| Compound | Space group | Case | Method | Remark | E_vac − E_F [eV] |
|---|---|---|---|---|---|
| Rh | - | (001)-cut slab, approximately 9 Å thick, with Pt on the outermost Rh sites | r2SCAN meta-GGA | - | 5.6 |
| ScTeSe4 | C2/m, No. 12 | 2D form, 1 layer thick | HSE06+D3(BJ) | - | 6.2 |
| CuBaSi(0 0 1) | P213, No. 198 | 13.1 Å thick layer | HSE06 hybrid DFT | - | 2.9 |
| AlRh2Mo(1 1 0) | P4/mmm, No. 123 | 9.9 Å thick layer | HSE06 hybrid DFT | - | 4.6 |
| Ga2Cu4Au5(0 0 1) | C2/m, No. 12 | 9.6 Å thick layer | r²SCAN+D4+SOC | - | 4.7 |
| ThCr2Si2-type Ru2BaAs2(1 0 1) | - | 7.8 Å thick layer | DFT (PBEsol) | - | 4.2 |
| ZrSc2N2(11-20) | R-3m, No. 166 | 8.0 Å thick layer | HSE06 hybrid DFT | - | 3.1 |
| LaPdAuSn2 | P4/nmm | (100) surface, 9.2 Å film | MGGAC | - | 4.3 |
| Hf5MnRh4 | P4/mmm | (110) surface, 6.8 Å film | HSE06 hybrid DFT | doubtful | 4.1 |
| Cu5Zn2Al | - | (100) film, about 7 Å thick ({110} on the underlying tetragonal axes), with Sn for the outermost Al | DFT (PBEsol) | - | 4.6 |
| AlAg4(1 1 0) | I4/m, No. 87 | 4.5 Å thick layer | DFT-LDA | - | 4.2 |
| Cu2Ca3O5(0 1 0) | Immm, No. 71 | 3.8 Å thick layer | DFT (PBEsol) | - | 4.2 |
| Co4HfAs2(1 0 0) | P42/mnm, No. 136 | 3.5 Å thick layer | r2SCAN meta-GGA | doubtful | 4.6 |
| Pd3CoFe2(1 1 0) | P4/mmm, No. 123 | 5.6 Å thick layer | r2SCAN meta-GGA | - | 4.6 |
| HfTiCrN3(11-20) | P3m1, No. 156 | 6.1 Å thick layer | DFT (PBEsol) | not the ground state | 3.5 |
| Y4Ag3Zn | P4/mmm | (110) surface, 7.5 Å film | r²SCAN+D3(BJ) | - | 3.4 |
| Cu3In | I4/mmm | (100) surface, 9.5 Å film | DFT (PBEsol) | - | 4.5 |
| Zr2Sc3N4(10-11) | R-3m, No. 166 | 11.0 Å thick layer | HSE06 hybrid DFT | - | 3.7 |
| SnLa2Se5 | - | (100)-cut slab, film thickness ~12 Å, plane indexed on the ordered lattice, Te replacing the outermost Se atoms | TM | doubtful | 5.2 |
| TlPdGd(10-10) | P-62m, No. 189 | 20.0 Å thick layer | DFT (PBEsol) | - | 3.4 |
| AlTi2(0 0 1) | Pnma, No. 62 | 12.6 Å thick layer | HSE06 hybrid DFT | - | 3.7 |
| CuPdHf(1 1 0) | P4/mmm, No. 123 | 7.1 Å thick layer | HSE06 hybrid DFT | - | 4.2 |
| In2Y3Sr(1 1 0) | Pmc21, No. 26 | 4.7 Å thick layer | DFT (PBEsol) | - | 3.2 |
| YNi4ZnSn2 | R-3m | (11-20) surface, 6.3 Å film | HSE06 hybrid DFT | - | 4.3 |
| AlIrNbLi(1 1 0) | F-43m, No. 216 | 6.5 Å thick layer | r2SCAN meta-GGA | - | 3.7 |
| GaCuLaCa(1 1 0) | F-43m, No. 216 | 7.7 Å thick layer | r2SCAN meta-GGA | - | 3.2 |
| Ti6RhCu | I4/mmm | (100) surface, 8.5 Å film | DFT-LDA | - | 3.7 |
| Sn2ZnGd(1 0 1) | P4/nmm, No. 129 | 11.9 Å thick layer | DFT (PBEsol) | - | 4.4 |
| Sc5SbTe4(1 0 0) | I4/m, No. 87 | 9.2 Å thick layer | r²SCAN+rVV10 | - | 3.3 |
| BiInMg(1 1 0) | F-43m, No. 216 | 12.4 Å thick layer | DFT (PBEsol) | - | 3.9 |
| 3R-CaGe2(11-20) | - | 9.9 Å thick layer | r²SCAN+rVV10 | - | 3.8 |
| BiAu5S4(1 0 0) | P-1, No. 2 | 4.0 Å thick layer | r²SCAN+SOC | - | 5.5 |